hybrid DFT (HSE06) gives a neutral Se-on-Hf antisite (next to 2 S and 4 Se) in a sheet of HfSSe (36-atom cell, from the pure elements) (remark: doubtful: it includes the strain energy of another functional's geometry) a defect formation enthalpy ΔH<sub>f</sub> of 6.09 eV.
MACE-MPA-0 (machine-learned potential) gives a neutral oxygen vacancy defect (site 3 of 4) in La<sub>3</sub>TiAl<sub>2</sub>O<sub>9</sub> (No. 65) (30 atoms per supercell, pure elements as reference) a defect formation enthalpy ΔH<sub>f</sub> of 7.03 eV.
DFT (r2SCAN) gives a neutral Sc interstitial in BaScCuTe3 (Cmcm) (36-atom cell, from the pure elements) a defect formation enthalpy ΔH<sub>f</sub> of 1.73 eV.
MACE-MPA-0 (machine-learned potential) predicts that neutral interstitial selenium in Ta<sub>2</sub>TiPt<sub>2</sub>Se<sub>10</sub> (No. 1) (30 atoms per supercell, pure elements as reference) (remark: doubtful: it includes the strain energy of another functional's geometry) has a defect formation enthalpy ΔH<sub>f</sub> of 2.08 eV.
PET-OMAD-S (machine-learned potential) predicts that a neutral magnesium antisite on the copper site in Ca<sub>2</sub>Mg<sub>2</sub>CuP<sub>3</sub> (No. 194) (48 atoms per supercell, pure elements as reference) has a defect formation enthalpy ΔH<sub>f</sub> of 0.28 eV.
rMS-RPBEl gives a neutral titanium vacancy defect (3-fold site) in Ti<sub>8</sub>CN<sub>4</sub> (No. 166) (26 atoms per supercell, pure elements as reference) (remark: doubtful: it includes the strain energy of another functional's geometry) a defect formation enthalpy ΔH<sub>f</sub> of 2.80 eV.
r²SCAN+D3(BJ) predicts that a neutral scandium vacancy defect (next to 6 Se) in ScSbSe<sub>2</sub>Te (No. 1) (30 atoms per supercell, pure elements as reference) has a defect formation enthalpy ΔH<sub>f</sub> of 5.82 eV.
AM05 gives a neutral nickel vacancy defect (site 1 of 2) in RuPtNi<sub>2</sub>Al<sub>4</sub> (No. 123) (32 atoms per supercell, pure elements as reference) (remark: doubtful: it includes the strain energy of another functional's geometry) a defect formation enthalpy ΔH<sub>f</sub> of 0.95 eV.